Computed values

* Sc4Zr3NbN8 (space group I4/mmm): r2SCAN shear modulus 181 GPa, Young's modulus 437 GPa
* Li4Al2Ti5Nb4O25 (space group P1): HSEsol calculated band gap 3.90 eV
* Mg3CdZn2Te6 (space group Cm): r2SCAN+rVV10 formation energy -0.76 eV/atom
* PaTa2B3O12 (space group I4_1/amd): HSE06 calculated band gap 4.67 eV